Relaxed structures from a DFT study of Cl at the Σ13 (510)[001] symmetric tilt grain boundary in bcc Mo

They can include metastable forms and reference structures, such as a clean host or a free molecule. Learned potentials proposed many of the starting structures, and made any amorphous part.

A slab (ClMo125), relaxed in r2SCAN with the first 18 atoms held:
126
Lattice="4.7262 8.0329 0 -4.7262 8.0329 0 0 0 38.15" pbc="T T F"
Mo -0.001 0.581 16.855
Mo -1.576 8.614 16.855
Mo 1.574 8.614 16.855
Mo -0.001 3.778 17.191
Mo -1.576 11.811 17.191
Mo 1.574 11.811 17.191
Mo -3.152 6.834 18.464
Mo -0.001 6.834 18.464
Mo 3.15 6.834 18.464
Mo -3.152 9.975 18.459
Mo -0.001 9.975 18.459
Mo 3.15 9.975 18.459
Mo -0.001 3.777 19.731
Mo -1.576 11.81 19.731
Mo 1.574 11.81 19.731
Mo -0.001 0.579 20.065
Mo -1.576 8.612 20.065
Mo 1.574 8.612 20.065
Cl -1.57 12.476 4.461
Mo 1.635 4.226 6.438
Mo -0.051 12.26 6.439
Mo -1.57 4.225 6.503
Mo -1.572 7.356 7.104
Mo 1.553 7.416 7.118
Mo 0.03 15.447 7.118
Mo 0.01 2.538 7.522
Mo 1.573 10.571 7.523
Mo -1.571 10.544 7.57
Mo -3.151 5.571 8.112
Mo 0.008 5.571 8.111
Mo 3.154 5.57 8.135
Mo -3.158 8.621 8.732
Mo 0.014 8.622 8.732
Mo 3.154 8.622 8.731
Mo -1.572 3.686 9.399
Mo 1.574 3.69 9.397
Mo 0.008 11.723 9.397
Mo -1.572 6.792 10.065
Mo 1.576 6.79 10.06
Mo 0.005 14.823 10.06
Mo 0 1.838 10.615
Mo -1.573 9.878 10.621
Mo 1.58 9.871 10.615
Mo 0.002 4.943 11.225
Mo -1.573 12.98 11.228
Mo 1.579 12.976 11.225
Mo -3.147 8.027 11.869
Mo 0 8.027 11.869
Mo 3.153 8.028 11.869
Mo -1.574 3.087 12.462
Mo 1.577 3.084 12.46
Mo 0.002 11.117 12.46
Mo -1.574 6.177 13.141
Mo 1.577 6.176 13.141
Mo 0.001 14.209 13.141
Mo 0.001 1.225 13.718
Mo -1.574 9.258 13.721
Mo 1.576 9.258 13.718
Mo 0.001 4.347 14.28
Mo -1.575 12.379 14.28
Mo 1.577 12.38 14.28
Mo -3.15 7.41 15.008
Mo 0 7.41 15.008
Mo 3.151 7.41 15.006
Mo -3.151 10.494 15.478
Mo 0 10.494 15.478
Mo 3.151 10.493 15.479
Mo -1.576 5.631 16.269
Mo 1.575 5.631 16.269
Mo 0 13.664 16.269
Mo -1.576 5.632 20.653
Mo 1.575 5.63 20.657
Mo -0.001 13.664 20.657
Mo -3.151 10.499 21.438
Mo -0.001 10.498 21.438
Mo 3.15 10.498 21.437
Mo -3.151 7.413 21.915
Mo -0.001 7.412 21.915
Mo 3.15 7.41 21.907
Mo -0.001 4.35 22.638
Mo -1.577 12.383 22.644
Mo 1.574 12.383 22.638
Mo 0 1.228 23.203
Mo -1.576 9.26 23.194
Mo 1.574 9.261 23.203
Mo -1.576 6.187 23.79
Mo 1.574 6.185 23.799
Mo -0.001 14.218 23.799
Mo -1.576 3.099 24.462
Mo 1.576 3.096 24.461
Mo -0.002 11.129 24.461
Mo -3.152 8.031 25.043
Mo -0.001 8.031 25.043
Mo 3.15 8.029 25.028
Mo -0.001 4.948 25.676
Mo -1.577 12.986 25.694
Mo 1.574 12.981 25.676
Mo -0.002 1.852 26.306
Mo -1.577 9.895 26.295
Mo 1.576 9.884 26.306
Mo -1.576 6.804 26.909
Mo 1.584 6.795 26.916
Mo -0.01 14.828 26.916
Mo -1.576 3.701 27.533
Mo 1.578 3.705 27.528
Mo -0.005 11.738 27.528
Mo 3.15 8.631 28.103
Mo -3.16 8.661 28.114
Mo 0.007 8.661 28.114
Mo -3.156 5.545 28.735
Mo 0.003 5.545 28.735
Mo 3.15 5.56 28.81
Mo -0.007 2.464 29.427
Mo -1.577 10.506 29.446
Mo 1.58 10.497 29.427
Mo -1.576 7.419 30.033
Mo 1.574 7.44 30.028
Mo -0.001 15.473 30.028
Mo 1.486 4.375 30.536
Mo 0.087 12.408 30.536
Mo -1.576 4.401 30.597
Mo 3.15 9.23 31.045
Mo -3.111 9.25 31.054
Mo -0.042 9.249 31.054
Mo -3.16 6.115 31.622
Mo 0.007 6.115 31.622

A slab (Mo126), relaxed in r2SCAN with the first 18 atoms held:
126
Lattice="4.7262 8.0329 0 -4.7262 8.0329 0 0 0 38.15" pbc="T T F"
Mo -0.001 0.581 16.855
Mo -1.576 8.614 16.855
Mo 1.574 8.614 16.855
Mo -0.001 3.778 17.191
Mo -1.576 11.811 17.191
Mo 1.574 11.811 17.191
Mo -3.152 6.834 18.464
Mo -0.001 6.834 18.464
Mo 3.15 6.834 18.464
Mo -3.152 9.975 18.459
Mo -0.001 9.975 18.459
Mo 3.15 9.975 18.459
Mo -0.001 3.777 19.731
Mo -1.576 11.81 19.731
Mo 1.574 11.81 19.731
Mo -0.001 0.579 20.065
Mo -1.576 8.612 20.065
Mo 1.574 8.612 20.065
Mo -1.575 4.226 6.506
Mo 1.575 4.216 6.504
Mo 0 12.25 6.504
Mo -1.576 7.382 7.107
Mo 1.568 7.404 7.108
Mo 0.007 15.436 7.108
Mo 0.001 2.527 7.527
Mo -1.576 10.56 7.525
Mo 1.575 10.56 7.527
Mo -3.152 5.578 8.12
Mo 0.001 5.578 8.12
Mo 3.151 5.578 8.116
Mo -3.152 8.633 8.733
Mo 0.001 8.633 8.733
Mo 3.151 8.633 8.732
Mo -1.576 3.69 9.407
Mo 1.576 3.69 9.406
Mo -0.001 11.723 9.406
Mo -1.576 6.794 10.054
Mo 1.575 6.794 10.053
Mo -0.001 14.827 10.053
Mo 0 1.839 10.616
Mo -1.576 9.873 10.616
Mo 1.575 9.872 10.616
Mo 0 4.946 11.226
Mo -1.576 12.98 11.225
Mo 1.575 12.979 11.226
Mo -3.151 8.028 11.87
Mo 0 8.028 11.87
Mo 3.15 8.028 11.87
Mo -1.576 3.087 12.464
Mo 1.575 3.087 12.463
Mo -0.001 11.12 12.463
Mo -1.576 6.18 13.14
Mo 1.575 6.18 13.14
Mo -0.001 14.213 13.14
Mo -0.001 1.227 13.718
Mo -1.576 9.26 13.719
Mo 1.575 9.26 13.718
Mo -0.001 4.349 14.279
Mo -1.576 12.382 14.279
Mo 1.575 12.382 14.279
Mo -3.151 7.412 15.007
Mo -0.001 7.412 15.007
Mo 3.15 7.412 15.007
Mo -3.152 10.495 15.478
Mo -0.001 10.495 15.478
Mo 3.15 10.495 15.478
Mo -1.576 5.632 16.269
Mo 1.575 5.632 16.269
Mo -0.001 13.665 16.268
Mo -1.576 5.63 20.657
Mo 1.575 5.63 20.657
Mo -0.001 13.663 20.658
Mo -3.152 10.499 21.437
Mo -0.001 10.499 21.437
Mo 3.15 10.499 21.437
Mo -3.152 7.411 21.91
Mo -0.001 7.411 21.91
Mo 3.15 7.411 21.91
Mo -0.001 4.349 22.641
Mo -1.576 12.382 22.641
Mo 1.574 12.382 22.641
Mo -0.001 1.228 23.199
Mo -1.576 9.261 23.199
Mo 1.574 9.261 23.2
Mo -1.576 6.185 23.797
Mo 1.574 6.185 23.797
Mo -0.001 14.218 23.797
Mo -1.576 3.098 24.465
Mo 1.575 3.098 24.465
Mo -0.001 11.131 24.465
Mo -3.152 8.03 25.034
Mo -0.001 8.03 25.034
Mo 3.15 8.03 25.035
Mo -0.001 4.949 25.68
Mo -1.576 12.982 25.681
Mo 1.574 12.982 25.68
Mo -0.001 1.857 26.301
Mo -1.576 9.889 26.301
Mo 1.575 9.89 26.301
Mo -1.576 6.799 26.916
Mo 1.575 6.8 26.916
Mo -0.001 14.833 26.916
Mo -1.576 3.703 27.546
Mo 1.574 3.703 27.545
Mo -0.001 11.736 27.545
Mo -3.152 8.653 28.106
Mo -0.001 8.652 28.106
Mo 3.15 8.653 28.106
Mo -3.152 5.548 28.746
Mo -0.001 5.548 28.746
Mo 3.15 5.547 28.746
Mo -0.002 2.457 29.434
Mo -1.576 10.491 29.432
Mo 1.575 10.49 29.434
Mo -1.576 7.435 30.031
Mo 1.575 7.435 30.034
Mo -0.001 15.468 30.034
Mo -1.576 4.392 30.626
Mo 1.575 4.391 30.626
Mo -0.001 12.424 30.626
Mo -3.146 9.246 31.054
Mo -0.007 9.246 31.054
Mo 3.15 9.257 31.054
Mo -3.152 6.089 31.65
Mo -0.001 6.089 31.65
Mo 3.15 6.08 31.651

A slab (Mo126), relaxed in r2SCAN with the first 18 atoms held:
126
Lattice="4.7262 8.0329 0 -4.7262 8.0329 0 0 0 38.15" pbc="T T F"
Mo -0.001 0.581 16.855
Mo -1.576 8.614 16.855
Mo 1.574 8.614 16.855
Mo -0.001 3.778 17.191
Mo -1.576 11.811 17.191
Mo 1.574 11.811 17.191
Mo -3.152 6.834 18.464
Mo -0.001 6.834 18.464
Mo 3.15 6.834 18.464
Mo -3.152 9.975 18.459
Mo -0.001 9.975 18.459
Mo 3.15 9.975 18.459
Mo -0.001 3.777 19.731
Mo -1.576 11.81 19.731
Mo 1.574 11.81 19.731
Mo -0.001 0.579 20.065
Mo -1.576 8.612 20.065
Mo 1.574 8.612 20.065
Mo 3.15 6.106 5.379
Mo -1.576 4.159 6.504
Mo 1.615 4.35 6.45
Mo -0.042 12.383 6.45
Mo 1.647 7.3 7.004
Mo -0.075 15.333 7.004
Mo -1.576 7.538 7.11
Mo -0.014 2.477 7.538
Mo 1.587 10.51 7.538
Mo -1.577 10.566 7.555
Mo -3.137 5.556 8.11
Mo -0.016 5.556 8.11
Mo 3.15 5.55 8.214
Mo -3.144 8.63 8.734
Mo -0.009 8.63 8.734
Mo 3.15 8.645 8.727
Mo -1.576 3.678 9.408
Mo 1.554 3.676 9.392
Mo 0.019 11.709 9.392
Mo -1.576 6.791 10.043
Mo 1.565 6.788 10.044
Mo 0.008 14.821 10.044
Mo -0.001 1.839 10.629
Mo -1.577 9.865 10.616
Mo 1.575 9.872 10.629
Mo -0.005 4.945 11.222
Mo -1.577 12.963 11.245
Mo 1.578 12.978 11.222
Mo -3.149 8.024 11.874
Mo -0.004 8.024 11.874
Mo 3.15 8.019 11.86
Mo -1.576 3.079 12.458
Mo 1.571 3.085 12.46
Mo 0.002 11.118 12.46
Mo -1.576 6.175 13.133
Mo 1.574 6.176 13.136
Mo 0 14.209 13.136
Mo -0.002 1.22 13.724
Mo -1.576 9.258 13.714
Mo 1.575 9.253 13.724
Mo 0 4.347 14.279
Mo -1.577 12.38 14.286
Mo 1.573 12.38 14.279
Mo -3.152 7.409 15.012
Mo -0.001 7.409 15.012
Mo 3.15 7.41 15.002
Mo -3.153 10.495 15.479
Mo 0 10.495 15.479
Mo 3.15 10.493 15.478
Mo -1.576 5.631 16.266
Mo 1.573 5.631 16.269
Mo 0 13.664 16.268
Mo -1.576 5.632 20.652
Mo 1.575 5.63 20.656
Mo -0.001 13.664 20.657
Mo -3.151 10.499 21.438
Mo -0.001 10.499 21.439
Mo 3.15 10.498 21.438
Mo -3.152 7.412 21.915
Mo -0.001 7.412 21.915
Mo 3.15 7.41 21.906
Mo -0.001 4.35 22.638
Mo -1.576 12.383 22.644
Mo 1.575 12.383 22.638
Mo 0 1.228 23.203
Mo -1.576 9.26 23.193
Mo 1.574 9.261 23.203
Mo -1.576 6.186 23.789
Mo 1.574 6.185 23.799
Mo -0.001 14.218 23.799
Mo -1.576 3.099 24.462
Mo 1.576 3.096 24.461
Mo -0.002 11.129 24.461
Mo -3.152 8.031 25.043
Mo -0.001 8.031 25.043
Mo 3.15 8.029 25.027
Mo -0.001 4.948 25.676
Mo -1.576 12.985 25.694
Mo 1.574 12.981 25.676
Mo -0.002 1.851 26.306
Mo -1.576 9.895 26.295
Mo 1.576 9.884 26.306
Mo -1.576 6.804 26.909
Mo 1.584 6.795 26.916
Mo -0.01 14.828 26.916
Mo -1.576 3.7 27.533
Mo 1.578 3.704 27.528
Mo -0.005 11.737 27.528
Mo 3.15 8.631 28.103
Mo -3.159 8.66 28.114
Mo 0.007 8.66 28.114
Mo -3.156 5.544 28.735
Mo 0.003 5.544 28.735
Mo 3.15 5.56 28.809
Mo -0.007 2.463 29.427
Mo -1.576 10.506 29.445
Mo 1.581 10.496 29.427
Mo -1.576 7.418 30.033
Mo 1.574 7.44 30.028
Mo -0.001 15.473 30.028
Mo 1.486 4.375 30.536
Mo 0.087 12.408 30.536
Mo -1.576 4.401 30.597
Mo 3.15 9.23 31.045
Mo -3.111 9.249 31.054
Mo -0.042 9.249 31.054
Mo -3.16 6.114 31.622
Mo 0.007 6.114 31.622
